Q: What does DFT-PBEsol give for a neutral Al monovacancy in AlCu$_{6}$Co (space group P4/mmm) (32-atom cell)?
A: The density of states within about 0.4 eV of the Fermi level is 0.578 states/eV per atom, the net spin moment of the cell is 0.000 μB and the largest spin moment on one atom is 1.278 μB.

Task: estimate the DFT-HSE06 result for neutral interstitial C in Sn$_{3}$La$_{4}$ (space group I-43d) (28-atom cell) (remark: doubtful: the average over energy may be far from the value at the Fermi level itself, and can even change the other way).
Answer: density of states within about 0.4 eV of the Fermi level 0.349 states/eV per atom

Task: estimate the rev-vdW-DF2 result for Mo$_{3}$W$_{2}$Ta (space group P4/mmm).
Answer: density of states within about 0.4 eV of the Fermi level 0.508 states/eV per atom

Q: What does DFT-PBEsol give for a neutral Mn monovacancy (site 1 of 4) in Ru$_{3}$Mn$_{8}$Nb (space group P3m1) (36-atom cell)?
A: The density of states within about 0.4 eV of the Fermi level is 1.200 states/eV per atom.

Task: estimate the HSE03 result for Pd substituting for Rh in YbRh2Si2 (space group I4/mmm) (1 in 10).
Answer: density of states within about 0.4 eV of the Fermi level 0.355 states/eV per atom

Task: estimate the v2-sregTM result for Ni$_{2}$PtFe$_{6}$Mn (space group P4mm).
Answer: density of states within about 0.4 eV of the Fermi level 0.929 states/eV per atom, spin polarisation near the Fermi level -44.04 % and largest spin moment on one atom 3.256 μB

Q: What does AM05 give for rutile VO$_{2}$ (space group P4$_{2}$/mnm)?
A: The density of states within about 0.4 eV of the Fermi level is 0.569 states/eV per atom, the spin polarisation near the Fermi level is 72.31 % and the largest spin moment on one atom is 0.992 μB.

Q: What does DFT (LDA) give for a C-for-B substitution in MoB$_{3}$ (space group R-3m) (1 in 24)?
A: The density of states within about 0.4 eV of the Fermi level is 0.169 states/eV per atom.

Task: estimate the DFT-HSE06 result for a Hf-for-Sc substitution (site 2 of 3) in Sc$_{5}$Si$_{6}$ (space group P2/m) (1 in 20).
Answer: density of states within about 0.4 eV of the Fermi level 0.325 states/eV per atom

Task: estimate the DFT-PBEsol result for LaInO (space group P4/nmm).
Answer: density of states within about 0.4 eV of the Fermi level 0.426 states/eV per atom

Task: estimate the TM result for a Cl-for-C substitution in Cr$_{23}$C$_{6}$ (space group Fm-3m) (1 in 6).
Answer: density of states within about 0.4 eV of the Fermi level 0.910 states/eV per atom

Q: What does optB88-vdW give for CrMn$_{4}$Ti$_{3}$ (space group Im-3m)?
A: The density of states within about 0.4 eV of the Fermi level is 0.798 states/eV per atom, the spin polarisation near the Fermi level is -20.51 % and the largest spin moment on one atom is 0.544 μB.

Q: What does optB88-vdW give for an Al-for-Ga substitution in Ga$_{4}$PtRh (space group P4/mmm) (1 in 16)?
A: The density of states within about 0.4 eV of the Fermi level is 0.445 states/eV per atom.

Q: What does DFT-PBEsol give for a neutral Ni monovacancy in NiCoFe$_{2}$ (space group Cm) (36-atom cell)?
A: The density of states within about 0.4 eV of the Fermi level is 1.377 states/eV per atom, the spin polarisation near the Fermi level is -29.20 %, the net spin moment of the cell is 62.86 μB and the largest spin moment on one atom is 2.512 μB.

Q: What does DFT-r2SCAN give for CuAu$_{4}$Sr$_{2}$Si$_{3}$ (space group P-4m2)?
A: The density of states within about 0.4 eV of the Fermi level is 0.329 states/eV per atom.

Q: What does r²SCAN+rVV10+SOC give for GaHf$_{2}$N (space group R-3m)?
A: The density of states within about 0.4 eV of the Fermi level is 0.327 states/eV per atom.